Calculated properties

Q: What does r2SCAN ΔSCF give for an In atom (neighbours O at 2.06, 2.09, 2.30, 2.35 and 2.38 Å; H at 1.92 Å; nearest metal Zn at 3.14 Å; 1.92 Å from the defect) at an O vacancy holding two H (charge +2; as one H on metal and a hydroxyl; the missing O was bonded to 2 In and 1 Zn; nearest metals In at 2.1 Å, In at 2.1 Å, Zn at 2.6 Å, Zn at 3.6 Å and Zn at 3.6 Å) in low-density a-InGaZnO$_{4}$ (ρ = 5.53 g/cm³) (remark: not checked against measurements; a learned potential made the glass; without the cell's charged background, about 0.2 eV higher per unit of positive charge)?
A: The In 3d BE shift vs. mean In BE of the defect-free film is 0.19 eV.